At the r2SCAN level, a MgZr2O5(001) slab (Cmcm, no. 63) (terminated by half a plane of MgO, with O beneath, from the bulk band edges) shows an E_vac − E_CBM of 1.47 eV.
According to r2SCAN with HSE06 band edges, Ta_In in ZnInGaO4 (R3m, no. 160) (optimal growth conditions for forming the defect) (remark: further charges may be stable) has a formation energy in the +2 charge state with the Fermi level at the valence band maximum of -4.41 eV, a formation energy in the +1 charge state with the Fermi level at the valence band maximum of -1.51 eV and a formation energy in the 0 charge state with the Fermi level at the valence band maximum of 1.47 eV.
According to HSE06, a Sr2MgRhO6(001) slab (I4/m, no. 87) (MgRhO4-terminated, with Sr2O2 beneath, from the bulk band edges) has an ionization energy of 6.73 eV.
At the r2SCAN level, a KTi5Se8(100) slab (C2/m, no. 12) (Se-terminated, with Ti beneath) shows an outward displacement of the outermost Se atoms relative to the slab centre of 0.04 Å.
According to r2SCAN, a Fe5Al4Si(001) slab (P4/mmm, no. 123) (Fe-terminated, with Al, Fe, Al and Fe beneath) has an electron work function of 4.30 eV.
According to r2SCAN+U, the (010) surface plane of Ag2VO(P2O7) (P2_1/c, no. 14) (O-terminated, with Ag beneath) has a γ_surf of 0.31 J/m².
According to HSE06, DySI (Pmmn, no. 59) (remark: 4f levels left out) has a computed 1L band gap of 3.70 eV.
At the r2SCAN with HSE06 band edges level, F on O's site in Mg2ZnO3 (Cmc21) (site 4a at 0 0.33 0.89) shows a trap level Et − Ev (+1/0) of 4.19 eV and a trap depth Ec − Et (+1/0) of 0.11 eV.
According to r2SCAN on a learned potential's paths, B migration by the vacancy mechanism in TaB2 (I41/amd) (path: the easiest that leads in all three directions) has an Em (3D) of 1.48 eV.
According to r2SCAN+rVV10 with HSE06 band edges, N_Se in AgCdInSe3 (Cm, no. 8) (2a site at x = 0.17, y = 0, z = 0.9, growth conditions giving the lowest defect formation energy) has a defect formation enthalpy with the Fermi energy at midgap of 3.29 eV.
According to HSE06, the (11-20) surface of Ba3Ir(CN)3 (P63/m) (ending in N (out of BaN) over Ba, N, C, Ba (out of BaN) and BaCN, from the bulk band edges) has an ionization energy of 2.24 eV.
According to r2SCAN with HSE06 band edges, V_N in Sr7GeN6 (Pbcn, no. 60) (Wyckoff 8d, x = 0.04, y = 0.4, z = 0.36) (remark: further charges may be stable) has a photoluminescence linewidth at 300 K for recombination of a conduction-band electron with the defect in charge state +2 of 0.43 eV.
According to r2SCAN with HSE06 band edges, Al_i in CaAl2O4 (P2_1/c, no. 14) (optimal growth conditions for forming the defect) (remark: further charges may be stable) has a formation energy in the +3 charge state with the Fermi level at the valence band maximum of -10.41 eV, a formation energy in the +2 charge state with the Fermi level at the valence band maximum of -5.62 eV and a formation energy in the +1 charge state with the Fermi level at the valence band maximum of -1.10 eV.
At the PBE0 level, the (S_O–Y_Hf) defect complex in monoclinic HfO2 (remark: a level of S_O–Y_Hf may be missing) shows a pair binding energy ((S_O-Y_Hf)^{+3} from S_O^{+4} + Y_Hf^{-1}, positive means attraction) of 1.20 eV, a pair binding energy ((S_O-Y_Hf)^{+1} from S_O^{+2} + Y_Hf^{-1}, positive means attraction) of 0.75 eV and a pair binding energy ((S_O-Y_Hf)^{-1} from S_O^{0} + Y_Hf^{-1}, positive means attraction) of 0.23 eV.
According to r2SCAN+rVV10 with HSE06 band edges, C_i in Sc2CF2 (P-3m1, no. 164) has a number of unpaired electrons in the +4 charge state of 0.00, a number of unpaired electrons in the +3 charge state of 1, a number of unpaired electrons in the +2 charge state of 0.00, a number of unpaired electrons in the +1 charge state of 1, a number of unpaired electrons in the 0 charge state of 0.00 and a number of unpaired electrons in the -1 charge state of 1.
According to r2SCAN+rVV10, Sr3Cu2O4Br2 (I4/mmm, no. 139) has a V/N of 17.1 Å^3/atom.
At the r2SCAN level, a Sc4GeSe3(101) slab (I4/mmm, no. 139) (ScSe-terminated, with ScGe beneath) shows an electron work function of 3.14 eV.
According to r2SCAN+rVV10 with HSE06 band edges, In_Cd in Mg2CdZnSe4 (I-42m, no. 121) (optimal growth conditions for forming the defect) (remark: further charges may be stable) has a defect formation enthalpy with the Fermi energy at midgap of -0.14 eV.
According to r2SCAN, a C-type Sc2O3(111) slab (terminated by 3 O, with 3 O and 3 O beneath) has a computed electronic band gap of the surface of 4.06 eV.
At the HSE06 level, Te_Sb in SbAs3Se6 (P2_1/m, no. 11) shows a trap level Et − Ev (+1/-1) of 0.44 eV and a trap depth Ec − Et (+1/-1) of 0.50 eV.
At the HSE06 level, an Ag3P11(20-1) slab (Cm, no. 8) (terminated by 2 P, with P and Ag beneath, from the bulk band edges) shows an E_vac − E_CBM of 3.87 eV.
At the HSE06 level, Li_Cd in CdZnSi2P4 (I-4, no. 82) shows a trap level Et − Ev (0/-1) of 0.04 eV and a trap depth Ec − Et (0/-1) of 2.09 eV.
According to r2SCAN, V_Ta^{0} in YTa7O19 (P-6c2, no. 188) (12l Wyckoff site, x = 0.03, y = 0.33, z = 0.16, tantalum-rich) has an E_f of 15.03 eV.
According to HSE06, V_S in 2H-WS2 has a trap level Et − Ev (0/-1) of 1.09 eV and a trap depth Ec − Et (0/-1) of 0.42 eV.